First-principles data

crystal & symmetry & theory & result \\
\hline
RbAcO2 & P63/mmc & a calculation of effective masses (r2SCAN on HSE06's structure, without spin-orbit coupling) & mh* along the lightest direction 2.08 m_e; largest principal effective mass of holes 19.21 m_e; energy separation to the next band at the valence band maximum 0.04 eV; smallest splitting between the lowest and next conduction bands near the conduction band minimum 0.67 eV; minimum energy spacing between the highest and second-highest valence bands near the band edge 0.00 eV \\
NaCa3Ag2Sb3 & Amm2 & a calculation of effective masses (r2SCAN on HSE06's structure, without spin-orbit coupling) & mh* along the lightest direction 0.09 m_e; largest principal effective mass of holes 0.77 m_e; energy separation to the next band at the valence band maximum 0.31 eV; smallest splitting between the lowest and next conduction bands near the conduction band minimum 0.45 eV; minimum energy spacing between the highest and second-highest valence bands near the band edge 0.25 eV; r2SCAN mean effective mass m* of the heavier carrier type 0.24 m_e \\
ordered In0.5Al0.5Te & R3m & a calculation of effective masses (r2SCAN on HSE06+D3's structure, without spin-orbit coupling) & mh* along the lightest direction 0.12 m_e; largest principal effective mass of holes 0.96 m_e; energy separation to the next band at the valence band maximum 0.82 eV; smallest splitting between the lowest and next conduction bands near the conduction band minimum 0.95 eV; minimum energy spacing between the highest and second-highest valence bands near the band edge 0.73 eV; r2SCAN mean effective mass m* of the heavier carrier type 0.30 m_e \\
Cu2HgSiS4 & Pmn21 & a calculation of effective masses (r2SCAN on HSE06's structure, without spin-orbit coupling) & mh* along the lightest direction 0.60 m_e; largest principal effective mass of holes 2.72 m_e; energy separation to the next band at the valence band maximum 0.11 eV; smallest splitting between the lowest and next conduction bands near the conduction band minimum 0.51 eV; minimum energy spacing between the highest and second-highest valence bands near the band edge 0.06 eV; energy separation between the CBM and the opposite-spin conduction band edge 0.00 eV \\